crystal & symmetry & theory & ΔH$_{f}$ [eV per atom] \\
\hline
Lu3ScS8 & P1 & MACE-MPA-0 (machine-learned potential) & -1.6 \\
Rb2MgSiO4 & I-42m & MACE-MPA-0 (machine-learned potential) & -2.2 \\
rhombohedral Mo-Rh compound MoRh & R$\bar{3}$m, #166 & DFT-r2SCAN & 0.0 \\
triclinic Zn$_{3}$CdAs$_{4}$P$_{4}$ & P1, #1 & PET-MAD-S 1.6 (machine-learned potential) & -0.1 \\